Computed values

With PBEsol on HSE06 geometries, we obtain for a Mg–H defect pair (Mg_{Si}–H_{i}) in 4H-carborundum (4H polytype, charge 0, spin 1/2, on the quasi-cubic site of Si, about C1 symmetry, nucleus: Si with 4 C at 1.85 to 1.89 Å, 1.85 Å from the atom with the most spin, the higher in isotropic coupling's size of 2 such) a spin-up minus spin-down electron count in the atom's Voronoi cell of 0.009 electrons. With PBEsol on HSE06 geometries, we obtain for Fe in an interstitial position (Fe_{i}) in β-trisilicon tetranitride (charge +2, spin 2, about Ci symmetry, nucleus: Si with 4 N at 1.72 to 1.78 Å, 3.47 Å from the atom with the most spin, mean of 2 alike, the 2nd highest in isotropic coupling's size of 3 such) a spin-up minus spin-down electron count in the atom's Voronoi cell of 0.003 electrons. Calculations on a B–Cr defect pair (B_{Si}–Cr_{i}) in diamond cubic elemental silicon in Fd-3m (charge +1, spin 2, about Cs symmetry, nucleus: Cr with 1 B at 2.23 Å and 9 Si at 2.47 to 2.82 Å, part of the defect and with the most spin) with DD-PBE0 on HSE06 geometries yield a spin-up minus spin-down electron count in the atom's Voronoi cell of 3.197 electrons. With DD-PBE0 on HSE06 geometries, we obtain for a vacancy of O in monoclinic HfO2 in P21/c (charge -2, spin 1, on the O site with 4 Hf at a mean 2.20 Å, about C1 symmetry, nucleus: Hf with 6 O at 2.06 to 2.28 Å, 3.86 Å from the atom with the most spin) (remark: the ground state is unsure) a spin-up minus spin-down electron count in the atom's Voronoi cell of 0.168 electrons. With PBEsol on HSE06 geometries, we obtain for an As–F defect pair (AsSi–FO) in quartz (silicon dioxide) in P3221 (charge +1, spin 1/2, about C1 symmetry, nucleus: F with 1 Si at 1.58 Å, part of the defect, 2.97 Å from the atom with the most spin) (remark: this charge is never the stable one) a spin-up minus spin-down electron count in the atom's Voronoi cell of 0.002 electrons. With DD-PBE0 on HSE06 geometries, we obtain for a Mg dopant on a Sn site (MgSn) in tetragonal rutile stannic oxide (charge -1, spin 1/2, about Cs symmetry, nucleus: Sn with 6 O at 2.06 to 2.07 Å, 4.82 Å from the atom with the most spin, mean of 2 alike) a spin-up minus spin-down electron count in the atom's Voronoi cell of 0.000 electrons. With PBEsol on HSE06 geometries, we obtain for H in an interstitial position (H_{i}) in ordered Hf0.5Zr0.5O2 in Pc (polar orthorhombic phase, Hf and Zr in alternate (001) planes, charge 0, spin 1/2, about C1 symmetry, nucleus: Hf with 7 O at 2.04 to 2.31 Å and 1 H at 2.41 Å, 3.37 Å from the atom with the most spin) (remark: this charge is never the stable one) a spin-up minus spin-down electron count in the atom's Voronoi cell of 0.045 electrons.